G0W0@ωB97X-D3(BJ)//ωB97X-D3(BJ) predicts that gaseous TeH(OMe) (name: hydrido(methoxo)tellurium) has an electron binding energy of occupied level 1, numbered downward from the highest with degenerate levels taken together of 8.5 eV. G0W0@ωB97X-D3(BJ)//ωB97X-D3(BJ) gives gaseous Ti(GeH3)(NMe2)3 (name: tris(dimethylamido)(germyl)titanium) (remark: not checked against measurements) an electron binding energy of occupied level 1, numbered downward from the highest with degenerate levels taken together of 8.1 eV, an electron binding energy of occupied level 2, numbered downward from the highest with degenerate levels taken together of 8.6 eV, an electron binding energy of occupied level 3, numbered downward from the highest with degenerate levels taken together of 10.8 eV, an electron binding energy of occupied level 4, numbered downward from the highest with degenerate levels taken together of 11.3 eV, an electron binding energy of occupied level 5, numbered downward from the highest with degenerate levels taken together of 11.4 eV and an electron binding energy of occupied level 6, numbered downward from the highest with degenerate levels taken together of 13.2 eV. G0W0@ωB97X-D3(BJ)//ωB97X-D3(BJ) predicts that gaseous BCl2(OH2) (name: aquadichloroboron) (remark: not checked against measurements) has an electron binding energy of occupied level 1, numbered downward from the highest with degenerate levels taken together of 7.5 eV, an electron binding energy of occupied level 2, numbered downward from the highest with degenerate levels taken together of 11.3 eV, an electron binding energy of occupied level 3, numbered downward from the highest with degenerate levels taken together of 11.7 eV, an electron binding energy of occupied level 4, numbered downward from the highest with degenerate levels taken together of 12.2 eV, an electron binding energy of occupied level 5, numbered downward from the highest with degenerate levels taken together of 12.4 eV and an electron binding energy of occupied level 6, numbered downward from the highest with degenerate levels taken together of 12.9 eV. G0W0@ωB97X-D3(BJ)//ωB97X-D3(BJ) predicts that gaseous Ru(allyl)(CO) (name: (allyl)(carbonyl)ruthenium) (remark: not checked against measurements) has an electron binding energy of occupied level 1, numbered downward from the highest with degenerate levels taken together of 7.6 eV, an electron binding energy of occupied level 2, numbered downward from the highest with degenerate levels taken together of 8.0 eV, an electron binding energy of occupied level 3, numbered downward from the highest with degenerate levels taken together of 8.1 eV, an electron binding energy of occupied level 4, numbered downward from the highest with degenerate levels taken together of 8.2 eV, an electron binding energy of occupied level 5, numbered downward from the highest with degenerate levels taken together of 8.3 eV and an electron binding energy of occupied level 6, numbered downward from the highest with degenerate levels taken together of 8.5 eV. G0W0@ωB97X-D3(BJ)//ωB97X-D3(BJ) predicts that gaseous W(CO)3(PH3) (name: tricarbonyl(phosphine)tungsten) (remark: not checked against measurements) has an electron binding energy of occupied level 1, numbered downward from the highest with degenerate levels taken together of 7.5 eV, an electron binding energy of occupied level 2, numbered downward from the highest with degenerate levels taken together of 7.7 eV, an electron binding energy of occupied level 3, numbered downward from the highest with degenerate levels taken together of 11.8 eV, an electron binding energy of occupied level 4, numbered downward from the highest with degenerate levels taken together of 13.7 eV, an electron binding energy of occupied level 5, numbered downward from the highest with degenerate levels taken together of 14.1 eV and an electron binding energy of occupied level 6, numbered downward from the highest with degenerate levels taken together of 14.2 eV. G0W0@ωB97X-D3(BJ)//ωB97X-D3(BJ) predicts that gaseous ClO (name: chlorine monoxide) (remark: not checked against measurements) has an electron binding energy of occupied level 1, numbered downward from the highest with degenerate levels taken together of 11.0 eV, an electron binding energy of occupied level 2, numbered downward from the highest with degenerate levels taken together of 11.5 eV, an electron binding energy of occupied level 3, numbered downward from the highest with degenerate levels taken together of 12.4 eV, an electron binding energy of occupied level 4, numbered downward from the highest with degenerate levels taken together of 14.6 eV, an electron binding energy of occupied level 5, numbered downward from the highest with degenerate levels taken together of 15.6 eV and an electron binding energy of occupied level 6, numbered downward from the highest with degenerate levels taken together of 15.9 eV. G0W0@ωB97X-D3(BJ)//ωB97X-D3(BJ) gives gaseous AlMe2(NHMe) (name: dimethyl(methylamido)aluminium) an electron binding energy of occupied level 1, numbered downward from the highest with degenerate levels taken together of 9.0 eV. G0W0@ωB97X-D3(BJ)//ωB97X-D3(BJ) gives gaseous NiCl2(NMe3) (name: dichloro(trimethylamine)nickel) (remark: not checked against measurements) an electron binding energy of occupied level 1, numbered downward from the highest with degenerate levels taken together of 10.0 eV, an electron binding energy of occupied level 2, numbered downward from the highest with degenerate levels taken together of 10.0 eV, an electron binding energy of occupied level 3, numbered downward from the highest with degenerate levels taken together of 10.4 eV, an electron binding energy of occupied level 4, numbered downward from the highest with degenerate levels taken together of 10.6 eV, an electron binding energy of occupied level 5, numbered downward from the highest with degenerate levels taken together of 11.0 eV and an electron binding energy of occupied level 6, numbered downward from the highest with degenerate levels taken together of 11.0 eV. G0W0@ωB97X-D3(BJ)//ωB97X-D3(BJ) predicts that gaseous SbCl5 (name: antimony pentachloride) has an electron binding energy of occupied level 1, numbered downward from the highest with degenerate levels taken together of 11.7 eV. G0W0@ωB97X-D3(BJ)//ωB97X-D3(BJ) predicts that gaseous SiOI (name: iodooxosilicon) (remark: not checked against measurements) has an electron binding energy of occupied level 1, numbered downward from the highest with degenerate levels taken together of 9.7 eV, an electron binding energy of occupied level 2, numbered downward from the highest with degenerate levels taken together of 10.8 eV, an electron binding energy of occupied level 3, numbered downward from the highest with degenerate levels taken together of 10.9 eV, an electron binding energy of occupied level 4, numbered downward from the highest with degenerate levels taken together of 11.9 eV, an electron binding energy of occupied level 5, numbered downward from the highest with degenerate levels taken together of 12.2 eV and an electron binding energy of occupied level 6, numbered downward from the highest with degenerate levels taken together of 12.5 eV. G0W0@ωB97X-D3(BJ)//ωB97X-D3(BJ) gives gaseous MgEtCl (name: chloro(ethyl)magnesium) an electron binding energy of occupied level 1, numbered downward from the highest with degenerate levels taken together of 9.4 eV. G0W0@ωB97X-D3(BJ)//ωB97X-D3(BJ) gives gaseous SiMeBr (name: bromo(methyl)silicon) an electron binding energy of occupied level 1, numbered downward from the highest with degenerate levels taken together of 9.0 eV, an electron binding energy of occupied level 2, numbered downward from the highest with degenerate levels taken together of 11.0 eV, an electron binding energy of occupied level 3, numbered downward from the highest with degenerate levels taken together of 12.2 eV, an electron binding energy of occupied level 4, numbered downward from the highest with degenerate levels taken together of 14.7 eV and an electron binding energy of occupied level 5, numbered downward from the highest with degenerate levels taken together of 15.9 eV. G0W0@ωB97X-D3(BJ)//ωB97X-D3(BJ) predicts that gaseous Ru(CO)4 (name: tetracarbonylruthenium) (remark: not checked against measurements) has an electron binding energy of occupied level 1, numbered downward from the highest with degenerate levels taken together of 8.1 eV, an electron binding energy of occupied level 2, numbered downward from the highest with degenerate levels taken together of 8.3 eV, an electron binding energy of occupied level 3, numbered downward from the highest with degenerate levels taken together of 9.2 eV, an electron binding energy of occupied level 4, numbered downward from the highest with degenerate levels taken together of 10.1 eV, an electron binding energy of occupied level 5, numbered downward from the highest with degenerate levels taken together of 14.5 eV and an electron binding energy of occupied level 6, numbered downward from the highest with degenerate levels taken together of 15.7 eV. G0W0@ωB97X-D3(BJ)//ωB97X-D3(BJ) predicts that gaseous SiMe3(CH2tBu) (name: trimethyl(neopentyl)silane) has an electron binding energy of occupied level 1, numbered downward from the highest with degenerate levels taken together of 10.1 eV, an electron binding energy of occupied level 2, numbered downward from the highest with degenerate levels taken together of 10.7 eV, an electron binding energy of occupied level 3, numbered downward from the highest with degenerate levels taken together of 11.5 eV, an electron binding energy of occupied level 4, numbered downward from the highest with degenerate levels taken together of 12.0 eV, an electron binding energy of occupied level 5, numbered downward from the highest with degenerate levels taken together of 12.9 eV and an electron binding energy of occupied level 6, numbered downward from the highest with degenerate levels taken together of 13.5 eV. G0W0@ωB97X-D3(BJ)//ωB97X-D3(BJ) gives gaseous Zr(NMe2)2(OH) (name: bis(dimethylamido)(hydroxo)zirconium) (remark: not checked against measurements) an electron binding energy of occupied level 1, numbered downward from the highest with degenerate levels taken together of 5.7 eV, an electron binding energy of occupied level 2, numbered downward from the highest with degenerate levels taken together of 8.2 eV, an electron binding energy of occupied level 3, numbered downward from the highest with degenerate levels taken together of 8.5 eV, an electron binding energy of occupied level 4, numbered downward from the highest with degenerate levels taken together of 10.6 eV, an electron binding energy of occupied level 5, numbered downward from the highest with degenerate levels taken together of 10.6 eV and an electron binding energy of occupied level 6, numbered downward from the highest with degenerate levels taken together of 11.1 eV. G0W0@ωB97X-D3(BJ)//ωB97X-D3(BJ) gives gaseous Ru(EtCp)(dmpd) (name: (2,4-dimethylpentadienyl)(ethylcyclopentadienyl)ruthenium (DER)) (remark: not checked against measurements) an electron binding energy of occupied level 1, numbered downward from the highest with degenerate levels taken together of 7.2 eV, an electron binding energy of occupied level 2, numbered downward from the highest with degenerate levels taken together of 7.2 eV, an electron binding energy of occupied level 3, numbered downward from the highest with degenerate levels taken together of 8.0 eV, an electron binding energy of occupied level 4, numbered downward from the highest with degenerate levels taken together of 8.1 eV, an electron binding energy of occupied level 5, numbered downward from the highest with degenerate levels taken together of 8.3 eV and an electron binding energy of occupied level 6, numbered downward from the highest with degenerate levels taken together of 9.6 eV. G0W0@ωB97X-D3(BJ)//ωB97X-D3(BJ) predicts that gaseous Ru(acac)2(CO) (name: bis(acetylacetonato)(carbonyl)ruthenium) (remark: not checked against measurements) has an electron binding energy of occupied level 1, numbered downward from the highest with degenerate levels taken together of 7.5 eV, an electron binding energy of occupied level 2, numbered downward from the highest with degenerate levels taken together of 7.9 eV, an electron binding energy of occupied level 3, numbered downward from the highest with degenerate levels taken together of 8.6 eV, an electron binding energy of occupied level 4, numbered downward from the highest with degenerate levels taken together of 8.8 eV, an electron binding energy of occupied level 5, numbered downward from the highest with degenerate levels taken together of 9.4 eV and an electron binding energy of occupied level 6, numbered downward from the highest with degenerate levels taken together of 9.8 eV. G0W0@ωB97X-D3(BJ)//ωB97X-D3(BJ) gives gaseous TeF6 (name: tellurium hexafluoride) an electron binding energy of occupied level 1, numbered downward from the highest with degenerate levels taken together of 16.2 eV. G0W0@ωB97X-D3(BJ)//ωB97X-D3(BJ) predicts that gaseous GeFCl3 (name: trichlorofluorogermane) has an electron binding energy of occupied level 1, numbered downward from the highest with degenerate levels taken together of 12.7 eV, an electron binding energy of occupied level 2, numbered downward from the highest with degenerate levels taken together of 13.2 eV, an electron binding energy of occupied level 3, numbered downward from the highest with degenerate levels taken together of 13.4 eV, an electron binding energy of occupied level 4, numbered downward from the highest with degenerate levels taken together of 14.6 eV, an electron binding energy of occupied level 5, numbered downward from the highest with degenerate levels taken together of 16.3 eV and an electron binding energy of occupied level 6, numbered downward from the highest with degenerate levels taken together of 19.3 eV. G0W0@ωB97X-D3(BJ)//ωB97X-D3(BJ) predicts that gaseous Ru(NH2) (name: amidoruthenium) (remark: not checked against measurements) has an electron binding energy of occupied level 1, numbered downward from the highest with degenerate levels taken together of 7.1 eV, an electron binding energy of occupied level 2, numbered downward from the highest with degenerate levels taken together of 7.4 eV, an electron binding energy of occupied level 3, numbered downward from the highest with degenerate levels taken together of 7.4 eV, an electron binding energy of occupied level 4, numbered downward from the highest with degenerate levels taken together of 8.4 eV, an electron binding energy of occupied level 5, numbered downward from the highest with degenerate levels taken together of 8.7 eV and an electron binding energy of occupied level 6, numbered downward from the highest with degenerate levels taken together of 9.2 eV. G0W0@ωB97X-D3(BJ)//ωB97X-D3(BJ) predicts that gaseous PtCl2(CO)2 (name: dicarbonyldichloroplatinum) (remark: not checked against measurements) has an electron binding energy of occupied level 1, numbered downward from the highest with degenerate levels taken together of 10.3 eV, an electron binding energy of occupied level 2, numbered downward from the highest with degenerate levels taken together of 10.5 eV, an electron binding energy of occupied level 3, numbered downward from the highest with degenerate levels taken together of 10.6 eV, an electron binding energy of occupied level 4, numbered downward from the highest with degenerate levels taken together of 10.8 eV, an electron binding energy of occupied level 5, numbered downward from the highest with degenerate levels taken together of 11.2 eV and an electron binding energy of occupied level 6, numbered downward from the highest with degenerate levels taken together of 12.6 eV. G0W0@ωB97X-D3(BJ)//ωB97X-D3(BJ) gives gaseous TiI2 (name: titanium diiodide) (remark: not checked against measurements) an electron binding energy of occupied level 1, numbered downward from the highest with degenerate levels taken together of 8.6 eV, an electron binding energy of occupied level 2, numbered downward from the highest with degenerate levels taken together of 9.7 eV, an electron binding energy of occupied level 3, numbered downward from the highest with degenerate levels taken together of 10.0 eV, an electron binding energy of occupied level 4, numbered downward from the highest with degenerate levels taken together of 10.2 eV, an electron binding energy of occupied level 5, numbered downward from the highest with degenerate levels taken together of 10.4 eV and an electron binding energy of occupied level 6, numbered downward from the highest with degenerate levels taken together of 11.5 eV. G0W0@ωB97X-D3(BJ)//ωB97X-D3(BJ) gives gaseous Si(OH)2(OEt)2 (name: diethoxydihydroxysilane) an electron binding energy of occupied level 1, numbered downward from the highest with degenerate levels taken together of 10.8 eV, an electron binding energy of occupied level 2, numbered downward from the highest with degenerate levels taken together of 11.0 eV, an electron binding energy of occupied level 3, numbered downward from the highest with degenerate levels taken together of 11.6 eV, an electron binding energy of occupied level 4, numbered downward from the highest with degenerate levels taken together of 12.6 eV, an electron binding energy of occupied level 5, numbered downward from the highest with degenerate levels taken together of 13.3 eV and an electron binding energy of occupied level 6, numbered downward from the highest with degenerate levels taken together of 13.4 eV. G0W0@ωB97X-D3(BJ)//ωB97X-D3(BJ) predicts that gaseous AlH2 (name: aluminium dihydride) (remark: not checked against measurements) has an electron binding energy of occupied level 1, numbered downward from the highest with degenerate levels taken together of 8.1 eV, an electron binding energy of occupied level 2, numbered downward from the highest with degenerate levels taken together of 11.2 eV, an electron binding energy of occupied level 3, numbered downward from the highest with degenerate levels taken together of 11.6 eV, an electron binding energy of occupied level 4, numbered downward from the highest with degenerate levels taken together of 13.9 eV and an electron binding energy of occupied level 5, numbered downward from the highest with degenerate levels taken together of 14.6 eV. G0W0@ωB97X-D3(BJ)//ωB97X-D3(BJ) gives gaseous LaCp2 (name: bis(cyclopentadienyl)lanthanum) (remark: not checked against measurements) an electron binding energy of occupied level 1, numbered downward from the highest with degenerate levels taken together of 4.5 eV, an electron binding energy of occupied level 2, numbered downward from the highest with degenerate levels taken together of 8.0 eV, an electron binding energy of occupied level 3, numbered downward from the highest with degenerate levels taken together of 8.2 eV, an electron binding energy of occupied level 4, numbered downward from the highest with degenerate levels taken together of 8.5 eV, an electron binding energy of occupied level 5, numbered downward from the highest with degenerate levels taken together of 11.9 eV and an electron binding energy of occupied level 6, numbered downward from the highest with degenerate levels taken together of 12.6 eV. G0W0@ωB97X-D3(BJ)//ωB97X-D3(BJ) predicts that gaseous AlMe2(StBu) (name: (tert-butanethiolato)dimethylaluminium) has an electron binding energy of occupied level 1, numbered downward from the highest with degenerate levels taken together of 9.0 eV. G0W0@ωB97X-D3(BJ)//ωB97X-D3(BJ) gives gaseous GeMe2I2 (name: diiododimethylgermane) an electron binding energy of occupied level 1, numbered downward from the highest with degenerate levels taken together of 9.4 eV, an electron binding energy of occupied level 2, numbered downward from the highest with degenerate levels taken together of 9.7 eV, an electron binding energy of occupied level 3, numbered downward from the highest with degenerate levels taken together of 9.8 eV, an electron binding energy of occupied level 4, numbered downward from the highest with degenerate levels taken together of 11.2 eV, an electron binding energy of occupied level 5, numbered downward from the highest with degenerate levels taken together of 11.5 eV and an electron binding energy of occupied level 6, numbered downward from the highest with degenerate levels taken together of 11.9 eV. G0W0@ωB97X-D3(BJ)//ωB97X-D3(BJ) predicts that gaseous HfI2 (name: hafnium diiodide) (remark: not checked against measurements; spin-contaminated) has an electron binding energy of occupied level 1, numbered downward from the highest with degenerate levels taken together of 7.6 eV, an electron binding energy of occupied level 2, numbered downward from the highest with degenerate levels taken together of 10.2 eV, an electron binding energy of occupied level 3, numbered downward from the highest with degenerate levels taken together of 10.5 eV, an electron binding energy of occupied level 4, numbered downward from the highest with degenerate levels taken together of 10.5 eV, an electron binding energy of occupied level 5, numbered downward from the highest with degenerate levels taken together of 12.2 eV and an electron binding energy of occupied level 6, numbered downward from the highest with degenerate levels taken together of 20.9 eV. G0W0@ωB97X-D3(BJ)//ωB97X-D3(BJ) predicts that gaseous Ir(OH)3 (name: trihydroxoiridium) (remark: not checked against measurements) has an electron binding energy of occupied level 1, numbered downward from the highest with degenerate levels taken together of 8.8 eV, an electron binding energy of occupied level 2, numbered downward from the highest with degenerate levels taken together of 9.0 eV, an electron binding energy of occupied level 3, numbered downward from the highest with degenerate levels taken together of 12.2 eV, an electron binding energy of occupied level 4, numbered downward from the highest with degenerate levels taken together of 12.8 eV, an electron binding energy of occupied level 5, numbered downward from the highest with degenerate levels taken together of 13.9 eV and an electron binding energy of occupied level 6, numbered downward from the highest with degenerate levels taken together of 14.6 eV. G0W0@ωB97X-D3(BJ)//ωB97X-D3(BJ) gives gaseous Sn(NMe2)3 (name: tris(dimethylamido)tin) (remark: not checked against measurements) an electron binding energy of occupied level 1, numbered downward from the highest with degenerate levels taken together of 7.0 eV, an electron binding energy of occupied level 2, numbered downward from the highest with degenerate levels taken together of 7.8 eV, an electron binding energy of occupied level 3, numbered downward from the highest with degenerate levels taken together of 8.3 eV, an electron binding energy of occupied level 4, numbered downward from the highest with degenerate levels taken together of 8.7 eV, an electron binding energy of occupied level 5, numbered downward from the highest with degenerate levels taken together of 9.5 eV and an electron binding energy of occupied level 6, numbered downward from the highest with degenerate levels taken together of 11.0 eV. G0W0@ωB97X-D3(BJ)//ωB97X-D3(BJ) predicts that gaseous BH(NH2)2 (name: diaminoborane) has an electron binding energy of occupied level 1, numbered downward from the highest with degenerate levels taken together of 9.6 eV, an electron binding energy of occupied level 2, numbered downward from the highest with degenerate levels taken together of 11.6 eV, an electron binding energy of occupied level 3, numbered downward from the highest with degenerate levels taken together of 12.5 eV, an electron binding energy of occupied level 4, numbered downward from the highest with degenerate levels taken together of 14.9 eV, an electron binding energy of occupied level 5, numbered downward from the highest with degenerate levels taken together of 16.8 eV and an electron binding energy of occupied level 6, numbered downward from the highest with degenerate levels taken together of 17.6 eV. G0W0@ωB97X-D3(BJ)//ωB97X-D3(BJ) gives gaseous Fe(C4H6)(CO)2 (name: (butadiene)dicarbonyliron) (remark: not checked against measurements; a ground state's spin is unsure) an electron binding energy of occupied level 1, numbered downward from the highest with degenerate levels taken together of 7.4 eV, an electron binding energy of occupied level 2, numbered downward from the highest with degenerate levels taken together of 7.6 eV, an electron binding energy of occupied level 3, numbered downward from the highest with degenerate levels taken together of 7.9 eV, an electron binding energy of occupied level 4, numbered downward from the highest with degenerate levels taken together of 8.3 eV, an electron binding energy of occupied level 5, numbered downward from the highest with degenerate levels taken together of 8.8 eV and an electron binding energy of occupied level 6, numbered downward from the highest with degenerate levels taken together of 8.9 eV.